DFT results

AlF3 [Cmcm] by DFT (LDA) (remark: doubtful: it includes the strain energy of another functional's geometry) => heat of formation -3.83 eV/atom [measured: AlF3 (hexagonal, R-3c): formation enthalpy -1504.1 kJ/mol, or -3.8972 eV/atom (298 K)]
CaBa2B2O6(100) slab [C2/m], film 8.4 angstroms in thickness by PBE+D3(BJ) (remark: doubtful: it includes the strain energy of another functional's geometry) => γ_surf 1.16 J m-2
Sr4Te3S [Pm-3m] by MACE-MPA-0 (machine-learned potential) => heat of formation -1.80 eV/atom
MoSeTe [P-3m1], neutral selenium-site vacancy, +1.2% biaxial strain in the (0001) plane of the ordered structure, 24-atom supercell, referenced to the pure elements by PET-OMat-S (machine-learned potential) (remark: doubtful: it includes the strain energy of another functional's geometry) => defect formation energy 3.12 eV
antiperovskite MgCNi3, neutral magnesium-site vacancy, calculated in a cell of 35 atoms by DFT (r2SCAN) (remark: doubtful) => density of states N(E) averaged over approximately EF ± 0.4 eV 0.634 states/eV per atom, spin polarization P close to the Fermi level -14.66 %
Ga3NAs2 [Imm2], (100) surface, 7.6 Å film by DFT (LDA) => E_vac − E_CBM 4.23 eV
B1 lithium chloride(001) slab, film 15.4 angstroms in thickness by DFT-PBE (remark: doubtful) => average nearest-neighbor distance ⟨dNN⟩ 2.528 Å
Si3CGe2 [Cm], N substituting for C (site 2 of 2), 1 in 6 by PET-MAD-S 1.6 (machine-learned potential) => substitution energy E_sub -1.20 eV